Simulation summary

* SrMoF6 (P312), -0.8% biaxial strain in the (11-20) plane: N12-SX calculated band gap 2.20 eV
* AlAsInP (Pmm2): DFT-PBEsol calculated band gap 1.03 eV
* NbPtZn (Cmcm): DFT-HSE06 (remark: doubtful: it relaxed to a cell whose proportions differ from the given one's by over 8%) calculated band gap 0.00 eV
* N3Na (C2/m): DFT-HSE06 calculated band gap 5.40 eV